First-principles data

orthorhombic Ce2 S5 U1 (Pnma, No. 62); r²SCAN; me*[010] 0.56 m₀; electron m* (∥ a) 1.1 m₀; electron effective mass along [001] 1.2 m₀
monoclinic As2 Ca6 N1 (P2₁/c, No. 14); r2SCAN+rVV10; Vzz(As) -5.95 ×10²¹ V/m²; asymmetry parameter of the electric field gradient at As 0.71; unsigned quadrupole coupling constant (QCC) of As 44.8 MHz; highest nuclear quadrupole resonance frequency of arsenic 24.2 MHz; Vzz(N) -1.48 ×10²¹ V/m²; asymmetry parameter of the electric field gradient at N 0.63
Y3MgCu3 (Cmcm); r²SCAN; unscreened free-carrier plasma energy ħω_p 3.34 eV; smallest principal Drude plasma energy ħω_p 2.18 eV; lowest-energy plasmon 12.56 eV; plasmonic figure of merit −ε′/ε″ at 633 nm 1.0; total solar absorptance of an opaque surface 33 %; visible light transmission (VLT) through a 10 nm film 40 %
Cs2MgGeTe4 (I-42m); r²SCAN; band gap Eg neglecting spin-orbit coupling (r2SCAN) 1.19 eV
tetragonal Al1 Ni2 Pt5 Y2 (P4/mbm, No. 127); r²SCAN; total DOS at the Fermi energy calculated with SOC 0.62 per eV per atom; cohesive energy Ec including the spin-orbit interaction 5.56 eV/atom
laurionite-type barium hydroxide iodide; r2SCAN+rVV10; occupation n_5p per Ba atom 5.9; centre of gravity of the occupied Ba 5p states with respect to the top of the valence band -10.76 eV; occupation n_2p per O atom 5.3; centre of gravity of the occupied O 2p states with respect to the top of the valence band -2.07 eV; occupation n_1s per H atom 0.3; centre of gravity of the occupied H 1s states with respect to the top of the valence band -4.74 eV
A-site-ordered perovskite Cu₃Mn₄ThO₁₂; r2SCAN+U; enthalpy of formation -1.95 eV/atom
MnFe2Co3 (P4/mmm); r²SCAN; Vzz(Mn) 0.22 ×10²¹ V/m²; asymmetry parameter of the electric field gradient at Mn 0.00; unsigned quadrupole coupling constant (QCC) of Mn 1.74 MHz; highest nuclear quadrupole resonance frequency of manganese 0.523 MHz; Vzz(Fe) -0.12 ×10²¹ V/m²; asymmetry parameter of the electric field gradient at Fe 0.00